Compound	Case	Method	Mixing energy relative to isostructural SnGeBi₄Se₈ and SnGeSb₄Se₈ sheets [meV per atom]
Bi₃GeSbSe₈Sn	ultrathin sheet	DFT-LDA	-0.590